Calculated properties

Compound  System  Theory  ZPE correction to the reaction energy, separated reactants → separated products [eV]
otherwise clean GaN(10-10) surface  reaction H2O(g) + H* → OH* + H2(g) (exchange with a surface group; the molecule's H atom bonds to the surface group's H atom, and the rest of the molecule stays on the surface) at a surface Ga atom, in-plane supercell area 1.32 nm²  r2SCAN+rVV10  -0.13